Within HSE, Y substituting for La (site 2 of 2) in La6IrCoPt2 (space group R3) (1 in 24) is found to have a density of states within about 0.4 eV of the Fermi level of 0.628 states/eV per atom.
Se_O (4-fold site) in post-perovskite CaIrO3 (1-in-18 replacement) was studied in GGA-PBEsol, where its density of states within about 0.4 eV of the Fermi level equals 0.529 states/eV per atom.